First-principles data

LaCuOTe(101) surface in #129, terminated by Te over CuO, from the bulk band edges
functional: DFT-HSE06
E_vac − E_CBM: 2.6 eV

InGeTaS5(102) surface in #2, terminated by GeS2 over S
functional: DFT-r2SCAN
outward shift δz of outer Ge atoms with respect to mid-slab: -0.92 Å

V2AlC in R3m, (01-12) surface, ending in Al over V and, on the other side, ending in V over C, V and Al
functional: DFT-r2SCAN
average surface formation energy: 2.33 J/m²
azimuthally averaged mean surface stress (tensile > 0): 0.9 N/m

alpha-CoC2O4·2H2O(20-1) surface, terminated by CoC2O4 over 2 H, from the bulk band edges
functional: r2SCAN+U+rVV10
ionisation energy: 6.0 eV